Computed values

Compound	System	Theory	Remark	Longest carbon-nitrogen bond length in the adsorbate [Å]	Intra-adsorbate N–Si bond length [Å]	Longest silicon-hydrogen bond length in the adsorbate [Å]
SiH3N(CH3)2(ads) on (Ni,Si)-terminated NiSi(111) with N(CH3)2(ads) already present at 3.5 nm⁻²	simulation cell of 1.16 nm² in the surface plane	rev-vdW-DF2	an adsorbed state may be short-lived	1.46	1.73	1.50